DFT results

1. bare W(110), reaction TaCl5 → TaCl4* + Cl* at a full inhibitor layer of aniline (bound by aniline → C6H6N* + ½ H2; 2.7 per nm²), less one molecule per cell,, 1.48 nm² cell: r²SCAN+rVV10 (remark: not checked against measurements) ETS relative to the separated reactants -3.28 eV, ETS − EIS, with the adsorbed state as initial state (IS) 0.52 eV, energy change of reaction from isolated reactants to adsorbed products -3.39 eV
2. amorphous HfO₂ surface with an OH density of 6.7 nm⁻², reaction O-[C6H15Si]* + Hf(NMe2)4 → O-Hf(NMe2)3* + [C6H15Si]NMe2 (Hf(NMe2)4 = tetrakis(dimethylamido)hafnium) at a full inhibitor layer of butyl(dimethylamino)dimethylsilane (bound by SiMe2(nBu)(NMe2) + H* → SiC6H15* + C2H7N; 2.5 per nm²), less one molecule per cell,, 1.19 nm² cell: r²SCAN+rVV10 (remark: not checked against measurements; from a constrained structure, not a true saddle; one patch of a glass that a learned potential made) ETS relative to the separated reactants 1.12 eV, ETS − EIS, with the adsorbed state as initial state (IS) 1.81 eV